formula; symmetry; functional; result
Sb(SeO3)F3; P-1; vdW-DF-cx; "density 4.05 g/cm³; energy relative to competing phases -17 meV/atom"
Ac3 H12 Pd4; Im-3m; r2SCAN; "density 8.04 g/cm³; energy relative to competing phases 64 meV/atom; cohesive energy of the solid 3.37 eV per atom; density of states at the Fermi energy 0.20 per eV per atom"
Ag1 Al1 Se4 Zn2; I-42m; r2SCAN; "density 5.10 g/cm³; energy relative to competing phases 10 meV/atom; cohesive energy of the solid 3.22 eV per atom"
Ce7 O24 Pa2 Pt2 Y2; Imm2; r2SCAN; "density 8.12 g/cm³; energy relative to competing phases 34 meV/atom; cohesive energy of the solid 6.90 eV per atom"
Ba1 In2 Nd2 O7; P42/mnm; HSE06; "density 7.14 g/cm³; energy relative to competing phases 6 meV/atom"
HfPtSn; F-43m; r2SCAN; "density 12.80 g/cm³; energy relative to competing phases -231 meV/atom; cohesive energy of the solid 6.19 eV per atom"
Ba4 Hf4 Nb4 O19 Sr2; I4/mmm; r2SCAN; "density 7.41 g/cm³; energy relative to competing phases 37 meV/atom; cohesive energy of the solid 6.81 eV per atom; density of states at the Fermi energy 0.08 per eV per atom"
Ba2CaH6; Cmce; r2SCAN; "density 3.14 g/cm³; cohesive energy of the solid 2.81 eV per atom"